Simulation summary

Q: What does HSE give for the (10-11) surface plane of In2Au2Sn [P-3m1, trigonal] (10.1 Å film)?
A: The calculated band gap is 0.00 eV.

Task: estimate the r2SCAN+SOC result for the (10-10) surface plane of ZrNiGa [P-62m, hexagonal] (17.7 Å film).
Answer: calculated band gap 0.00 eV

Task: estimate the SG4 result for HgTl [Pm-3m, cubic].
Answer: calculated band gap 0.00 eV

Q: What does HSE give for iron thiochromite [C2/m, monoclinic]?
A: The calculated band gap is 0.00 eV.

Task: estimate the CAM-B3LYP result for MoPt2Se2S3Te [P1] (remark: doubtful).
Answer: calculated band gap 2.95 eV

Q: What does r2SCAN+D3(BJ) give for HfZrS2Se2 [Pm, monoclinic]?
A: The calculated band gap is 0.94 eV.

Task: estimate the HISS result for the (10-10) surface of Ga6P5As [P31m] (11.6 Å film).
Answer: calculated band gap 2.38 eV

Q: What does DSH give for Nb3VO10 [Pm, monoclinic]?
A: The calculated band gap is 4.34 eV.